{"formula": "a-InGaZnO4 (low density, 4.75 g/cc)", "case": "H atom (neighbours Zn at 1.84 Å (which has 4 O), In at 2.00 Å (5 O), In at 2.07 Å (4 O); nearest O at 2.53 and 2.76 Å; H at 2.19 Å) at an O vacancy holding two H (charge 0; as two H on metals; the missing O was bonded to 2 In, 1 Ga and 1 Zn; nearest metals Zn at 2.0 Å, Ga at 2.4 Å, In at 2.5 Å, In at 2.5 Å and Ga at 3.3 Å)", "xc": "HSE06 on r²SCAN geometries", "remark": "such values missed their lab check, which had only other elements; a learned potential made the glass; the sign means little, as η is near 1", "quadrupole coupling C_Q of ²H [MHz]": -0.035, "field-gradient asymmetry η": 0.97}